vacant C site near the SiO2/4H-SiC interface, SiO2 on both polar faces, 3.1 Å into the 4H-SiC from interface 2, the C face, (000-1), of 4H-SiC against SiO2, at a site bonded to 4 Si
functional: TASK
remark: one site in one model; the same calculation in HSE06 missed its lab check
position of the +2/+1 charge transition level relative to the valence-band maximum of 4H-SiC: 0.98 eV
position of the -1/-2 charge transition level relative to the valence-band maximum of 4H-SiC: 2.53 eV